First-principles data

The reaction MoO2Cl2 → MoO2Cl* + Cl* (dissociative adsorption) on bare surface of amorphous InGaZnO4 (lateral cell size 1.16 nm²) was studied in RPBE//r2SCAN+rVV10 (remark: r2SCAN+rVV10 missed its lab check on barriers; one patch of a glass that a learned potential made), where its E_a (from the adsorbed state) equals 0.48 eV, its TS energy relative to isolated reactants equals -0.38 eV and its reverse barrier equals 0.38 eV.